Computed values

Compound, Space group, System, Theory, Remark, Result
intermetallic VAl3(211) surface, I4/mmm, "outer planes as cut: Al/V/Al/Al at depths of 0.0/0.4/0.8/1.2 Å, axes: 3.8 × 3.8 × 8.3 Å", r²SCAN+rVV10//rev-vdW-DF2, not checked against measurements, surface energy γ (at mid-range chemical potentials) 2.31 J/m²
unsupported (100) nanosheet comprising 12 cationic layers of t-Hf0.5Zr0.5O2 (P42/nmc), -, "indexed with a = 3.6 Å, b = 3.6 Å, c = 5.2 Å, alternating Hf/Zr layers, no adsorbates", LDA on r²SCAN+rVV10 geometries, not checked against measurements; it may have no barrier to the lower form; only metastable, surface energy γ (mean of both faces) 1.69 J/m²; E_rel (reference: bulk monoclinic P21/c) 411.3 meV per cation; magnitude of the vacuum-level step across the film 0.78 eV
"free-standing HfO2 slab (parent phase: monoclinic P21/c, orientation: (001), cation layers: 2)", -, "2 × (O → 2 F) per face per cell, cell area 26 Å²", r²SCAN+rVV10, not checked against measurements, "surface energy γ (mean of both faces, relative to the crystal and free HF and H2O at 0 K) -0.98 J/m²; E − E_ref (ref.: bulk monoclinic P21/c with isolated HF and H2O at 0 K) -806.6 meV per cation; reaction energy relative to the bare film per O replaced by 2 F, consuming HF and releasing H2O (negative if favorable) -2.653 eV; magnitude of the vacuum-level step across the film 0.00 eV; change in ionization potential relative to the bare film (from the bulk VBM, averaged over both surfaces) 2.23 eV"
free-standing rutile (P42/mnm) SnO2(100) slab with 6 cation layers, -, "+2% equibiaxial strain, adsorbate-free", LDA on r²SCAN+rVV10 geometries, not checked against measurements, "surface energy γ (mean of both faces, relative to the equally strained crystal) 1.54 J/m²; energy relative to the bulk rutile (P42/mnm) phase without strain 540.4 meV per cation; energy of the equally strained crystal that it was cut from relative to the bulk rutile (P42/mnm) phase without strain 32.2 meV per cation; magnitude of the vacuum-level step across the film 0.00 eV"
unsupported 6-cation-layer slab model of the brookite TiO2 (100) surface, -, "reference cell for hkl: 9.2 × 5.4 × 5.1 Å, adsorbate loading per face: 1 H2O per 28 Å²", r²SCAN+rVV10, this method missed its lab check, "surface energy γ (mean of both faces, relative to the crystal and free H2O at 0 K) 0.52 J/m²; mean H2O uptake energy per molecule, relative to the adsorbate-free film (negative if downhill) -1.482 eV"
a free-standing (001) film of 6 cation layers cut from polar orthorhombic (Pca21) ZrO2, -, "polar axis c, with 1 × (Cl⁻ added on the positive face and H⁺ added on the negative face) per 27 Å² cell", HSE06 on r²SCAN+rVV10 geometries, not checked against measurements, "surface energy γ (mean of both faces, relative to the crystal and free HCl at 0 K) 1.05 J/m²; energy above the monoclinic bulk (space group P21/c), with HCl referenced to the free molecule at 0 K 354.4 meV per cation; ΔE_bulk of the parent phase relative to the m-phase (P21/c) 62.7 meV per cation"
"5-cation-layer α-Al2O3(0001) slab (corundum, R-3c) in vacuum", -, "indexing cell: 4.8 × 4.8 × 13.0 Å, adsorbates: none", HSE06 on r²SCAN+rVV10 geometries, not checked against measurements, "surface energy γ (mean of both faces) 1.74 J/m²; energy relative to the bulk α (corundum, R-3c) phase 425.3 meV per cation; magnitude of the vacuum-level step across the film 0.01 eV"
NbAl3, I4/mmm, "(103) surface, outer planes as cut: Nb/Al/Al/Al at depths of 0.0/0.6/1.2/1.7 Å, axes: 3.8 × 3.8 × 8.6 Å", rev-vdW-DF2, not checked against measurements, surface energy γ (at mid-range chemical potentials) 2.96 J/m²; surface energy γ (Al-poor limit) 2.74 J/m²; surface energy γ (Al-rich limit) 3.17 J/m²
a free-standing (100) film of 8 cation layers cut from body-centred tetragonal (P42/mnm) ZnO, -, "indexed on a 5.5 × 5.5 × 3.3 Å cell, bare", PBEsol on r²SCAN+rVV10 geometries, not checked against measurements, "surface energy γ (mean of both faces) 0.67 J/m²; E_rel (ref. bulk WZ, P63mc) 155.7 meV per cation; energy of the crystal that it was cut from relative to the bulk wurtzite (P63mc) phase 61.9 meV per cation; magnitude of the vacuum-level step across the film 0.01 eV"
intermetallic Ni2Al3(10-10) surface, P-3m1, "outer planes as cut: AlNi/Al/AlNi/AlNi at depths of 0.0/1.2/2.3/3.5 Å, axes: 4.0 × 4.0 × 4.9 Å", RPBE//rev-vdW-DF2, not checked against measurements, surface energy γ 2.02 J/m²
niobium silicide NbSi2, P6_422, "(11-21) slab, outer planes as cut: NbSi2/Si/NbSi/Si at depths of 0.0/0.3/0.4/1.8 Å", rev-vdW-DF2, not checked against measurements, surface energy γ 2.69 J/m²
isolated GaN(10-10) slab of 3 cation planes built from the P6_3mc wurtzite phase, -, no adsorbates, LDA on r²SCAN+rVV10 geometries, not checked against measurements, "surface energy γ (mean of both faces) 1.89 J/m²; E_rel (ref. bulk WZ, P63mc) 648.6 meV per cation; magnitude of the vacuum-level step across the film 0.00 eV"